First-principles data

DD-PBE0 on HSE06 geometries predicts that Al on Ga's site next to Be on Ga's site in beta-Ga2O3 in C2/m (charge 0, spin 1/2, on the Ga site with 4 O at a mean 1.84 Å and the Ga site with 6 O at a mean 2.00 Å, about C1 symmetry, nucleus: Ga with 6 O at 1.94 to 2.09 Å, 4.2 Å from the atom with the most spin) has a C_Q(⁶⁹Ga) of 9.62 MHz and a local spin population from Voronoi analysis of 0.000 electrons.

PBEsol on HSE06 geometries predicts that the zinc-zinc pair (Zn(Ga)–Zn(Ga)) in wurtzite gallium nitride in #186 (charge -1, spin 1/2, about Cs symmetry, nucleus: Ga with 4 N at 1.92 to 1.96 Å, 3.69 Å from the atom with the most spin, mean of 2 alike) has a C_Q(⁶⁹Ga) of -8.76 MHz and a local spin population from Voronoi analysis of -0.001 electrons.

DFT-HSE06 predicts that W on In's site next to a vacancy of Ga in InGaZnO4 in P2/m (Ga and Zn ordered in rows, charge -1, spin 1/2, on the In site with 6 O at a mean 2.19 Å, about C1 symmetry, nucleus: Ga with 5 O at 1.79 to 2.14 Å, 3.62 Å from the atom with the most spin) (remark: sensitive to the k-mesh; the sign means little, as η is near 1) has a C_Q(⁶⁹Ga) of -41.1 MHz and a nuclear quadrupole coupling asymmetry η of 0.91.